DFT results

1. orthorhombic ZnNH2F in Pmm2: r2SCAN E_form -1.03 eV/atom